DFT results

Hg₂MgZn₅S₄Te₄ (space group P1) by TPSS (remark: doubtful: it includes the strain energy of another functional's geometry) → HgZn₃S₂Te₂–HgMg₃S₂Te₂ mixing energy (Cm endmembers as reference) -12.72 meV/atom